First-principles data

β-Si<sub>3</sub>N<sub>4</sub>, substitutional Ir on the Si site (Ir<sub>Si</sub>), net spin 0 μB at charge +1 and 1 μB at charge 0
functional: DD-r2SCAN
remark: such values missed their lab check
structural relaxation energy of the q = +1 state from the atomic positions of the q = 0 state: 0.77 eV
HR factor, q = +1, starting at the q = 0 geometry: 16
effective vibrational energy ħΩ of the charge +1 state along the +1/0 configuration coordinate: 38 meV
structural relaxation energy of the q = 0 state from the atomic positions of the q = +1 state: 0.82 eV
HR factor, q = 0, starting at the q = +1 geometry: 17
effective vibrational energy ħΩ of the charge 0 state along the +1/0 configuration coordinate: 40 meV

monoclinic ZrO<sub>2</sub>, substitutional Re on the Zr site (Re<sub>Zr</sub>), net spin 2 μB at charge -1 and 1 μB at charge -2, in a metastable form at charge -2
functional: HSE
remark: one charge is never the lowest (negative U); such values missed their lab check
structural relaxation energy of the q = -1 state from the atomic positions of the q = -2 state: 1.51 eV
HR factor, q = -1, starting at the q = -2 geometry: 54
effective vibrational energy ħΩ of the charge -1 state along the -1/-2 configuration coordinate: 24 meV
effective vibrational energy ħΩ of the charge -2 state along the -1/-2 configuration coordinate: 19 meV

monoclinic HfO<sub>2</sub> (P2<sub>1</sub>/c), vacancy-In pair (V<sub>O</sub>–In<sub>Hf</sub>), on the O site with 3 Hf neighbours at a mean 2.08 Å, net spin 1 μB at charge 0 and 0 μB at charge -1
functional: HISS
remark: one charge is never the lowest (negative U); such values missed their lab check
structural relaxation energy of the q = 0 state from the atomic positions of the q = -1 state: 1.60 eV
structural relaxation energy of the q = -1 state from the atomic positions of the q = 0 state: 1.62 eV

Si, Zn-Bi pair (Zn<sub>Si</sub>–Bi<sub>Si</sub>), net spin 1 μB at charge 0 and 0 μB at charge -1
functional: DD-r2SCAN
remark: such values missed their lab check
structural relaxation energy of the q = 0 state from the atomic positions of the q = -1 state: 0.06 eV
HR factor, q = 0, starting at the q = -1 geometry: 2.7
effective vibrational energy ħΩ of the charge 0 state along the 0/-1 configuration coordinate: 22 meV
structural relaxation energy of the q = -1 state from the atomic positions of the q = 0 state: 0.11 eV
HR factor, q = -1, starting at the q = 0 geometry: 4.2
effective vibrational energy ħΩ of the charge -1 state along the 0/-1 configuration coordinate: 26 meV

GaN, H-Sc pair (H<sub>i</sub>–Sc<sub>Ga</sub>), net spin 1 μB at charge 0 and 0 μB at charge -1
functional: DD-r2SCAN
remark: one charge is never the lowest (negative U); the pair isn't bound at some charges; such values missed their lab check
structural relaxation energy of the q = 0 state from the atomic positions of the q = -1 state: 0.84 eV
HR factor, q = 0, starting at the q = -1 geometry: 19
effective vibrational energy ħΩ of the charge 0 state along the 0/-1 configuration coordinate: 40 meV
structural relaxation energy of the q = -1 state from the atomic positions of the q = 0 state: 1.14 eV
HR factor, q = -1, starting at the q = 0 geometry: 23
effective vibrational energy ħΩ of the charge -1 state along the 0/-1 configuration coordinate: 47 meV

InGaZnO<sub>4</sub> (P2/m), vacancy-Mg pair (V<sub>O</sub>–Mg<sub>Zn</sub>), with its cations ordered, on the O site with 3 In + 1 Zn neighbours at a mean 2.12 Å, net spin 1 μB at charge +1 and 0 μB at charge 0, in a metastable form at charge 0
functional: HSE
remark: one charge is never the lowest (negative U); the pair isn't bound at some charges; such values missed their lab check
structural relaxation energy of the q = +1 state from the atomic positions of the q = 0 state: 0.96 eV
HR factor, q = +1, starting at the q = 0 geometry: 40
effective vibrational energy ħΩ of the charge +1 state along the +1/0 configuration coordinate: 19 meV
structural relaxation energy of the q = 0 state from the atomic positions of the q = +1 state: 0.78 eV
HR factor, q = 0, starting at the q = +1 geometry: 29
effective vibrational energy ħΩ of the charge 0 state along the +1/0 configuration coordinate: 20 meV

Ge, Au at a substitutional site (Au<sub>Ge</sub>), net spin 0 μB at charge +1 and 1 μB at charge 0
functional: HISS
remark: the spin is unsure; such values missed their lab check
structural relaxation energy of the q = +1 state from the atomic positions of the q = 0 state: 0.07 eV
HR factor, q = +1, starting at the q = 0 geometry: 5.9
effective vibrational energy ħΩ of the charge +1 state along the +1/0 configuration coordinate: 11 meV
structural relaxation energy of the q = 0 state from the atomic positions of the q = +1 state: 0.08 eV
HR factor, q = 0, starting at the q = +1 geometry: 6.7
effective vibrational energy ħΩ of the charge 0 state along the +1/0 configuration coordinate: 12 meV

4H-SiC (P63mc), Ir on Si's site, on the hexagonal site of Si, net spin 0 μB at charge +1 and 1 μB at charge 0
functional: HISS
remark: such values missed their lab check
structural relaxation energy of the q = +1 state from the atomic positions of the q = 0 state: 0.33 eV
HR factor, q = +1, starting at the q = 0 geometry: 4.4
effective vibrational energy ħΩ of the charge +1 state along the +1/0 configuration coordinate: 68 meV
structural relaxation energy of the q = 0 state from the atomic positions of the q = +1 state: 0.34 eV
HR factor, q = 0, starting at the q = +1 geometry: 4.4
effective vibrational energy ħΩ of the charge 0 state along the +1/0 configuration coordinate: 69 meV

alpha-quartz SiO2 (P3221), As on O's site, net spin 0 μB at charge +1 and 1 μB at charge 0
functional: DD-r2SCAN
remark: the spin is unsure; a lower electronic state was found; a lower state was found; such values missed their lab check
structural relaxation energy of the q = +1 state from the atomic positions of the q = 0 state: 0.99 eV
HR factor, q = +1, starting at the q = 0 geometry: 28
effective vibrational energy ħΩ of the charge +1 state along the +1/0 configuration coordinate: 27 meV
structural relaxation energy of the q = 0 state from the atomic positions of the q = +1 state: 1.06 eV
HR factor, q = 0, starting at the q = +1 geometry: 29
effective vibrational energy ħΩ of the charge 0 state along the +1/0 configuration coordinate: 28 meV

β-Ga<sub>2</sub>O<sub>3</sub>, substitutional N on the O site (N<sub>O</sub>), on the O site with 3 Ga neighbours at a mean 1.91 Å, net spin 0 μB at charge +3 and 1 μB at charge +2, in a metastable form at charge +3
functional: DD-r2SCAN
remark: one charge is never the lowest (negative U); a lower electronic state was found; such values missed their lab check
structural relaxation energy of the q = +3 state from the atomic positions of the q = +2 state: 1.53 eV
HR factor, q = +3, starting at the q = +2 geometry: 39
effective vibrational energy ħΩ of the charge +3 state along the +3/+2 configuration coordinate: 35 meV
structural relaxation energy of the q = +2 state from the atomic positions of the q = +3 state: 1.64 eV
HR factor, q = +2, starting at the q = +3 geometry: 42
effective vibrational energy ħΩ of the charge +2 state along the +3/+2 configuration coordinate: 35 meV

MgO, substitutional P on the O site (P<sub>O</sub>), net spin 2 μB at charge +1 and 1 μB at charge 0
functional: HISS
remark: such values missed their lab check
structural relaxation energy of the q = +1 state from the atomic positions of the q = 0 state: 1.12 eV
HR factor, q = +1, starting at the q = 0 geometry: 19
effective vibrational energy ħΩ of the charge +1 state along the +1/0 configuration coordinate: 51 meV
structural relaxation energy of the q = 0 state from the atomic positions of the q = +1 state: 1.17 eV
HR factor, q = 0, starting at the q = +1 geometry: 19
effective vibrational energy ħΩ of the charge 0 state along the +1/0 configuration coordinate: 52 meV

bixbyite In<sub>2</sub>O<sub>3</sub> (Ia-3), substitutional Fe on the In site (Fe<sub>In</sub>), on the In site with 6 O neighbours at a mean 2.18 Å, net spin 3 μB at charge +2 and 4 μB at charge +1, in a metastable form at charge +1
functional: HISS
remark: a lower electronic state was found; such values missed their lab check
structural relaxation energy of the q = +2 state from the atomic positions of the q = +1 state: 0.86 eV
HR factor, q = +2, starting at the q = +1 geometry: 22
effective vibrational energy ħΩ of the charge +2 state along the +2/+1 configuration coordinate: 33 meV
structural relaxation energy of the q = +1 state from the atomic positions of the q = +2 state: 1.15 eV
HR factor, q = +1, starting at the q = +2 geometry: 30
effective vibrational energy ħΩ of the charge +1 state along the +2/+1 configuration coordinate: 34 meV

zinc-blende SiGe (F-43m), Mn on Si's site, an ordered alloy, net spin 4 μB at charge -1 and 5 μB at charge -2
functional: HSE
remark: such values missed their lab check
structural relaxation energy of the q = -1 state from the atomic positions of the q = -2 state: 0.08 eV
HR factor, q = -1, starting at the q = -2 geometry: 5.4
effective vibrational energy ħΩ of the charge -1 state along the -1/-2 configuration coordinate: 15 meV
structural relaxation energy of the q = -2 state from the atomic positions of the q = -1 state: 0.09 eV
HR factor, q = -2, starting at the q = -1 geometry: 6.1
effective vibrational energy ħΩ of the charge -2 state along the -1/-2 configuration coordinate: 15 meV

zinc-blende ZnS (F-43m), Sn on Zn's site, net spin 1 μB at charge +1 and 0 μB at charge 0
functional: DD-r2SCAN
remark: such values missed their lab check
structural relaxation energy of the q = +1 state from the atomic positions of the q = 0 state: 0.64 eV
HR factor, q = +1, starting at the q = 0 geometry: 49
effective vibrational energy ħΩ of the charge +1 state along the +1/0 configuration coordinate: 12 meV
structural relaxation energy of the q = 0 state from the atomic positions of the q = +1 state: 0.63 eV
HR factor, q = 0, starting at the q = +1 geometry: 41
effective vibrational energy ħΩ of the charge 0 state along the +1/0 configuration coordinate: 14 meV